Calculated properties

According to SevenNet-0 (machine-learned potential), Ti6Al2InN3 (C2/m) has a transverse speed of sound in a polycrystal of 3.244 km/s and an elastic Debye temperature of 452.8 K. According to SevenNet-l3i5 (machine-learned potential), Fe6SnPb5 (Imm2) has a transverse speed of sound in a polycrystal of 1.804 km/s and an elastic Debye temperature of 222.3 K. According to PBEsol, Sr2ThAg2S5 (C2/m) has a transverse speed of sound in a polycrystal of 2.064 km/s and an elastic Debye temperature of 240.4 K. At the PBEsol level, Rh3CuNi4 (P4/mmm) shows a transverse speed of sound in a polycrystal of 3.145 km/s and an elastic Debye temperature of 460.7 K.